DFT results

Within DFT (PBEsol), CaCdPb (P-62m) (+2% uniaxial strain along [1-100]) is found to have an average lateral strain of -0.585 %.
PbFCl (P63/mmc) (+0.5% uniaxial strain along [0001]) was studied in DFT (PBE), where its average lateral strain equals -0.083 %.
Within DFT (PBE), Zr2In3Al3 (P-4m2) (+1.5% uniaxial strain along [001]) is found to have an average lateral strain of -0.570 %.
Ru2Ir2Co (R3m) (+1.5% uniaxial strain along [0001]) was studied in DFT (PBEsol), where its average lateral strain equals -0.254 %.
Within DFT (PBE), layered LiCoO2 (R-3m) (+0.5% uniaxial strain along [0001]) is found to have an average lateral strain of -0.072 %.
TaNbCo3Ga (P-6m2) (-2.4% uniaxial strain along [0001]) was studied in DFT (PBE), where its average lateral strain equals 0.767 %.
Within DFT (PBEsol), Nb2CoCuSn2 (P3m1) (+1.5% uniaxial strain along [1-100]) is found to have an average lateral strain of -0.706 %.
Within DFT (PBEsol), In6GaAlN8 (P3m1) (-1.5% uniaxial strain along [0001]) is found to have an average lateral strain of 0.407 %.
MAX-phase Ti2CGe (-2.25% uniaxial strain along [0001]) was studied in DFT (PBEsol), where its average lateral strain equals 0.624 %.
hexagonal LuFeO3 (P63cm) (-2.4% uniaxial strain along [0001]) was studied in DFT (PBE), where its average lateral strain equals 0.892 %.
Within DFT (PBEsol), YNbN2S (P-6m2) (+1% uniaxial strain along [0001]) is found to have an average lateral strain of -0.249 %.
Within DFT (PBEsol), YSc4GaN6 (P4mm) (-2% uniaxial strain along [001]) is found to have an average lateral strain of 0.553 %.
Pt3In2 (P63/mmc) (-1.5% uniaxial strain along [0001]) was studied in DFT (PBEsol), where its average lateral strain equals 0.275 %.
Nb2Si3C5 (R3m) (+2% uniaxial strain along [0001]) was studied in DFT (PBEsol), where its average lateral strain equals -0.422 %.
Within DFT (PBE), ferroelectric LiNbO3 (+0.8% uniaxial strain along [11-20]) is found to have an average lateral strain of -0.187 %.
Within DFT (PBEsol), Pb2HfZrO6 (R3m) (+0.5% uniaxial strain along [11-20]) is found to have an average lateral strain of -0.158 %.